TiGeSi [#22], neutral point defect V_{Ti} (next to 6 Ge and 4 Si), 36-atom supercell, elemental reference states; PET-MAD-S 1.6 (machine-learned potential); defect formation energy 3.54 eV